DFT results

compound	system	functional	remark	activation barrier (from the adsorbed state) [eV]	transition-state energy (relative to the separated reactants) [eV]	reverse barrier (from the adsorbed products) [eV]
α-cristobalite SiO2(101) at a hydroxyl coverage of 4.9 nm⁻² (one OH per silanol Si)	reaction O-H* + LaCp3 → O-La(C5H5)2* + CpH (first ligand exchange), 1.63 nm² supercell	HSE06-D3(BJ)//r2SCAN+rVV10	r2SCAN+rVV10 missed its lab check on barriers	0.78	-0.88	0.48